Simulation summary

Compound & Symmetry & Method & Modulus of rigidity (G) [GPa] & Young's modulus E [GPa] \\
\hline
AgHg2InTe4 & I-42m & PBEsol & 14 & 39 \\